Calculated properties

- amorphous InGaZnO4 of low density (5.53 g/cm³), O atom (bonded to 2 Ga and 1 Zn; 2.88 Å from the defect) at an O vacancy with one H 2.5 Å away (charge -1; as H on metal; the missing O was bonded to 4 In; the metals nearest to the vacant site are In at 1.9 Å, In at 2.0 Å, In at 2.5 Å, In at 2.7 Å and Ga at 3.6 Å): r2SCAN (remark: not checked against measurements; a learned potential made the glass; metals trap two of the electrons, and in HSE06 such forms are almost never as stable as charge +1; includes a lasting rearrangement of the glass; without the cell's charged background, about 0.2 eV higher per unit of positive charge; with the core hole its sign may differ) initial-state O 1s binding-energy shift (relative to its element's mean in the defect-free film) -0.03 eV, initial-state O 1s binding-energy shift (relative to the same atom without the defect) -0.11 eV
- bixbyite In2O3 (Ia-3, No. 206), N_O, charge +2, spin 1/2, about C1 symmetry, nucleus: In with 5 O at 2.09 to 2.21 Å and 1 N at 2.32 Å, 2.32 Å from the atom with the most spin: PBEsol on HSE06 geometries quadrupole coupling eQVzz/h of ¹¹⁵In 269 MHz, net spin on the atom (in its Voronoi cell) 0.018 electrons
- reaction Rh(C2H4)2(acac)* → Rh(C2H4)(acac)* + C2H4* on Rh(111) precovered with 7.6 CO per nm², 1.57 nm² cell, acac: acetylacetonate: harmonic transition-state theory on optB88-vdW//rev-vdW-DF2 (remark: the same calculation in rev-vdW-DF2 missed its lab check on clean surfaces' barriers; the barrier may be far too high, as the path may not begin at the reactant's lowest pose; a lower path may have been missed; no saddle was found on the path; may be too fast, as any rise to the separated fragments isn't counted) log10 of the forward rate constant in s⁻¹ (200 °C) 8.7, log10 of the forward rate constant in s⁻¹ (300 °C) 10.1, log10 of the forward rate constant in s⁻¹ (400 °C) 11.0
- bare Si(100), with buckled dimers (p(2×2)), band of the antisymmetric N-C stretch of CH3 bonded to N (the highest in wavenumber of 3 such; one mode per cell) at the reacting site after the step HfCp(NMe2)3 → Hf(C5H5)(NMe2)2* + NMe2*, 1.2 nm² cell: r²SCAN+rVV10 (remark: the product may have lower forms) mean length of the stretching bonds 1.452 Å, Cartesian force constant between the bond's two atoms (along the bond) 20.0 eV/Å²
- GaAs, (Si_As + v_As) complex, net magnetization 1 μB (q = -1), 0 μB (q = -2), metastable geometry for q = -1: r2SCAN (remark: one charge is never the lowest (negative U); the pair isn't bound at some charges; one vibration describes it poorly; the carrier changes its orbital on the way; such barriers missed their lab check, and real ones can be far lower) classical capture barrier from the configuration-coordinate curves (electron capture at charge -1) 0.22 eV, Marcus capture barrier (electron capture at charge -1) 0.06 eV, Marcus capture barrier (hole capture at charge -2) 0.05 eV
- bulk crystalline MnCl2 (R-3m), etch reaction MnCl2(s) + 2 NH3(g) → Mn(NH2)2(g) + 2 HCl(g): ωB97M-V//r²SCAN+rVV10 (remark: only r2SCAN+rVV10 has a lab check's verdict) overall reaction energy per atom removed 5.24 eV
- thermal ALD of Ni2Al3 on Al-terminated Ni2Al3(10-11) from Ni(dmap)2, then Al(CH3CH(CH2)CH3)3, doses: 10 Pa for 2 s then 100 Pa for 10 s, with 5 s purges, dmap: 1-dimethylamino-2-propoxide: a mean-field microkinetic model on optB88-vdW//rev-vdW-DF2 (worse than guessing on published processes) (remark: this model missed its lab check; growth from the precursor alone may be false; the precursor already loosens a ligand as it lands; the model has no sink for the precursor's carbon, so any that stays limits growth; saturation is unsure, as dense layers rebuild the surface; unlimited, CVD-like growth from an endless supply of gas, off the film's composition, with solid C favoured; the amount may depend on the film's assumed reach; the co-reactant alone keeps depositing its own metal; the precursor alone deposits more if its residues can form a compound; the cycles swing, perhaps falsely, and their mean is taken) net Al growth per cycle (400 °C) 0.31 atoms/nm², net Ni growth per cycle (400 °C) 0.47 atoms/nm²
- amorphous mixed oxide of indium, gallium and zinc in the atomic proportions 1:4:1, Ga atom (bonded to 4 O at 1.85 to 1.89 Å), undefected host, quenched structure no. 3: r2SCAN (remark: such values missed their lab check; a learned potential made the glass) quadrupole coupling C_Q of ⁷¹Ga 17.0 MHz, field-gradient asymmetry η 0.46
- OsSi (Pm-3m, No. 221), freestanding [100]-oriented nanowire, 1.15 nm in diameter,, wire stoichiometry Os12Si12, 24 atoms in the 1D unit cell: PBEsol + non-self-consistent spin-orbit coupling on rescaled r²SCAN geometries (remark: run without spin, though it may be magnetic) density of states at the Fermi level 0.637 states/(eV atom)
- an extra O atom in amorphous Ru50Zr50, in one cell, at the most stable site, with nearby atoms Zr 2.18, Zr 2.18, Zr 2.22, Ru 2.23, Zr 2.33, Zr 2.60 Å away: r2SCAN (remark: a learned potential made the glass) Bader charge of O -1.41 e, rough partial volume of O 1.5 Å³, largest displacement of a host atom (one of Ru) 0.33 Å
- reaction Cu(CH3N(CH3)CH2C(CH3)O)* → Cu* + CH3N(CH3)CH2C(CH3)O* on Al/Cu-terminated θ-CuAl2(101): rev-vdW-DF2 (remark: the saddle has no imaginary mode on a rigid slab; the barrier may be too low, as DFT didn't follow the whole path; an earlier saddle may be higher) Cu-O distance in the transition state (breaking bond) 2.30 Å, net Bader charge on the adsorbate in the transition state -2.08 e, zero-point correction to the forward barrier -0.01 eV
- Al(CH3)2Cl/Al3Sc(111) (Al/Sc termination, Cp precoverage 3.0 nm⁻²), in-plane cell area 2.03 nm²: r²SCAN+rVV10//rev-vdW-DF2 (remark: the same calculation in rev-vdW-DF2 missed its lab check on clean surfaces; the surface itself rearranges; may include a further rebuilding of the surface) adsorption energy (negative if bound) -0.93 eV
- 4H-SiC, (Mg_Si + N_C) complex, 4H polytype, charge +1, spin 1, on the hexagonal site of C and the quasi-cubic site of Si, about Cs symmetry, nucleus: C with 4 Si at 1.88 to 1.90 Å, 2.9 Å from the atom with the most spin, mean of 2 alike: r²SCAN on HSE06 geometries net spin on the atom (in its Voronoi cell) 0.060 electrons
- Ni adatom at a close-packed Al(100) step: r²SCAN+rVV10 (remark: this method missed its lab check on metal adatoms; one such structure, met by chance) adsorption energy from the free atom, once it has entered or rearranged the surface -5.406 eV
- MoSi2 (I4/mmm, No. 139), Co interstitial migration: r2SCAN (remark: not checked against measurements; may not be converged with the cell's size) solution energy at the highest saddle (against bulk Co) 5.82 eV
- elementary step CH2CHCH2* → CH2CHCH* + H* on RhAl(110) (Al/Rh termination, Al(CH3) precoverage 4.0 nm⁻²), in-plane cell area 1.01 nm²: optB88-vdW//rev-vdW-DF2 (remark: the same calculation in rev-vdW-DF2 missed its lab check on clean surfaces' barriers) activation barrier from the adsorbed reactant 1.19 eV, reverse activation barrier from the separately adsorbed products 0.60 eV, energy of the transition state less that on the clean surface, both relative to the gas 0.25 eV